| Crystal | Case | Method | Remark | Core-level O 1s binding energy (from the vacuum level of the adsorbate-free surface, calibrated to one measured line) [eV] | Core-level O 1s binding-energy shift (relative to the substrate's own line) [eV] |
|---|---|---|---|---|---|
| F/a-SiO2 at 4.1 F atoms nm⁻² | O atom (in C4H12HfO4; bonded to C and Hf, and to Si of the surface) of reacted Hf(OMe)4 (split into C3H9HfO3 (on O) and CH3O (on Si)), coverage 0.69 per nm² | HSE06 ΔSCF on r2SCAN+rVV10 geometries | its lab check passed, but had no case like this; one small patch, and a learned potential made the glass; the surface is metastable, as it has a lower form; other products may be lower | 538.88 | 0.08 |